DFT results

Formula; Space group; Method; Bulk modulus B_0 [GPa]
Mo2PtNi; No. 65; MACE-MPA-0 (machine-learned potential); 267
BaSn2O3; No. 15; DFT-PBEsol; 44